DFT results

## LuBeCrO4 (Pnma), temperature: 300, mass of: Lu, mass: 52.0
Boltzmann equation in r2SCAN, with Lu's mass set to 52 results
remark: without scattering by spins
directionally averaged κL at 300 K from the r2SCAN phonon BTE with one element's mass altered: 21.74 W/m-K
largest eigenvalue of κ_lat (r2SCAN, phonon BTE, T = 300 K, one element's mass altered): 25.89 W/m-K
r2SCAN BTE phonon thermal conductivity κph in the direction of poorest heat conduction at 300 K, with one element assigned a different mass: 16.30 W/m-K
ratio of κph along the most conductive direction to that along the least conductive at 300 K with one element assigned a different mass (Boltzmann transport, r²SCAN meta-GGA): 1.59
direction-averaged κL at 300 K without isotope scattering (r2SCAN phonon BTE, modified atomic mass for one element): 21.89 W/m-K
BTE-calculated LTC along the a axis at 300 K using r2SCAN with one element assigned a different mass: 23.04 W/m-K

## MgBe2S3 (I-4m2), temperature: 300, grain: 20, mass of: Mg, mass: 65.4
Boltzmann equation in r2SCAN, with Mg's mass set to 65.4 results
directionally averaged κL at 300 K from the r2SCAN phonon BTE with one element's mass altered: 23.29 W/m-K
largest eigenvalue of κ_lat (r2SCAN, phonon BTE, T = 300 K, one element's mass altered): 27.94 W/m-K
r2SCAN BTE phonon thermal conductivity κph in the direction of poorest heat conduction at 300 K, with one element assigned a different mass: 13.98 W/m-K
ratio of κph along the most conductive direction to that along the least conductive at 300 K with one element assigned a different mass (Boltzmann transport, r²SCAN meta-GGA): 2.00
direction-averaged κL at 300 K without isotope scattering (r2SCAN phonon BTE, modified atomic mass for one element): 25.04 W/m-K
mean phonon Γ/ω at 300 K (r2SCAN BTE, atomic mass of one species altered): 0.67 %

## BeAlB (F-43m), temperature: 300, grain: 20, mass of: Be, mass: 3.0
Boltzmann equation in r2SCAN+rVV10, with Be's mass set to 3 results
remark: without scattering by electrons
directionally averaged κL at 300 K from the r2SCAN phonon BTE with one element's mass altered: 46.00 W/m-K
largest eigenvalue of κ_lat (r2SCAN, phonon BTE, T = 300 K, one element's mass altered): 46.00 W/m-K
r2SCAN BTE phonon thermal conductivity κph in the direction of poorest heat conduction at 300 K, with one element assigned a different mass: 46.00 W/m-K
ratio of κph along the most conductive direction to that along the least conductive at 300 K with one element assigned a different mass (Boltzmann transport, r²SCAN meta-GGA): 1.00
direction-averaged κL at 300 K without isotope scattering (r2SCAN phonon BTE, modified atomic mass for one element): 46.83 W/m-K
BTE-calculated LTC along the a axis at 300 K using r2SCAN with one element assigned a different mass: 46.00 W/m-K